Q: What does r²SCAN give for Zn on Ru's site in amorphous Ru50Zr50 (mean over sites) (remark: not checked against measurements; a learned potential made the glass; sites were chosen for an easy hop of the host's atom)?
A: The Em into a neighbouring V_Ru is 1.04 eV.

Q: What does RPBE on r2SCAN geometries give for V on Ru's site in amorphous Ru37Ta37N26 (mean over sites) (remark: not checked against measurements; a learned potential made the glass; only 2 sites gave a value; sites were chosen for an easy hop of the host's atom)?
A: The Em into a neighbouring V_Ru is 1.06 eV.